Simulation summary

Within r2SCAN+rVV10, the reaction C3H9Si* + H2O → C3H10OSi + H* at a full inhibitor layer of (dimethylamino)trimethylsilane (bound by SiMe3(NMe2) + H* → SiC3H9* + C2H7N; 2.8 per nm²) on amorphous SiO$_{2}$ with 4.1×10¹⁴ OH/cm² (slab cell with a surface area of 1.45 nm²) (remark: one patch of a glass that a learned potential made; the slab has a lower form) is found to have a length of the new H-O bond in the product of 0.96 Å.